First-principles data

Cr4ZnGaC2 in P-6m2 was studied in r2SCAN meta-GGA, where its shear modulus equals 87 GPa and its Young's modulus equals 214 GPa.

AgZnInSe3 in Cm was studied in r2SCAN meta-GGA, where its shear modulus equals 18 GPa and its Young's modulus equals 48 GPa.

MnNi2 in I41/amd was studied in r2SCAN meta-GGA, where its shear modulus equals 85 GPa and its Young's modulus equals 219 GPa.

Cu4Gd3P4O2 in #139 was studied in r²SCAN+U, where its shear modulus equals 51 GPa and its Young's modulus equals 132 GPa.

ScBiTe2 in #166 was studied in r²SCAN+rVV10, where its shear modulus equals 12 GPa and its Young's modulus equals 33 GPa.

ZrPd6Cu in P4/mmm was studied in r2SCAN meta-GGA, where its shear modulus equals 54 GPa and its Young's modulus equals 148 GPa.

GaAsO4 in #13 was studied in r2SCAN meta-GGA, where its shear modulus equals 123 GPa and its Young's modulus equals 313 GPa.

Within r²SCAN+rVV10, ordered InTe0.5Se0.5 in #160 is found to have a shear modulus of 14 GPa and a Young's modulus of 35 GPa.

Within r2SCAN meta-GGA, Rh3Sn in P63/mmc is found to have a shear modulus of 82 GPa and a Young's modulus of 218 GPa.

TiMg2O4 in #12 was studied in r2SCAN meta-GGA, where its shear modulus equals 58 GPa and its Young's modulus equals 153 GPa.

Within r2SCAN meta-GGA, Sn2Mg2As3P in #5 is found to have a shear modulus of 26 GPa and a Young's modulus of 68 GPa.

Within r2SCAN meta-GGA, Sc2SiSe in #141 is found to have a shear modulus of 54 GPa and a Young's modulus of 132 GPa.

TaMgLaSrO6 in #7 was studied in r2SCAN meta-GGA, where its shear modulus equals 83 GPa and its Young's modulus equals 210 GPa.

Within r2SCAN meta-GGA, Ga2Ca3Si2 in #71 is found to have a shear modulus of 42 GPa and a Young's modulus of 100 GPa.

Within r2SCAN meta-GGA, Fe9Ti2Zr in #166 is found to have a shear modulus of 92 GPa and a Young's modulus of 230 GPa.

Within r2SCAN meta-GGA, Mo5Ta3 in #71 is found to have a shear modulus of 110 GPa and a Young's modulus of 289 GPa.

InSbSe4 in #10 was studied in r²SCAN+rVV10, where its shear modulus equals 18 GPa and its Young's modulus equals 46 GPa.

CsP3O8 in P-3 was studied in r²SCAN+rVV10, where its shear modulus equals 44 GPa and its Young's modulus equals 104 GPa.

Within r²SCAN+rVV10, MgCaGeO4 olivine is found to have a shear modulus of 55 GPa and a Young's modulus of 141 GPa.

Within r²SCAN+rVV10, Y4Te3Se2S2 in C2/m is found to have a shear modulus of 25 GPa and a Young's modulus of 65 GPa.

Hf5N2 in #166 was studied in r2SCAN meta-GGA, where its shear modulus equals 92 GPa and its Young's modulus equals 234 GPa.

Ru2Ba3O9 in #167 was studied in r2SCAN meta-GGA, where its shear modulus equals 31 GPa and its Young's modulus equals 83 GPa.

PdSb3 in Im-3 was studied in r2SCAN meta-GGA, where its shear modulus equals 30 GPa and its Young's modulus equals 79 GPa.

HfH2S in R3m was studied in r²SCAN+rVV10, where its shear modulus equals 89 GPa and its Young's modulus equals 217 GPa.